With BEEF-vdW, we obtain for CdSn5Te6 (C2/m, monoclinic) (remark: doubtful: it includes the strain energy of another functional's geometry) a formation energy from the elements of -0.3 eV per atom.
Calculations on PbPd9Sn2 (P-3m1, trigonal) with MACE-MPA-0 (machine-learned potential) yield a formation energy from the elements of -0.4 eV per atom.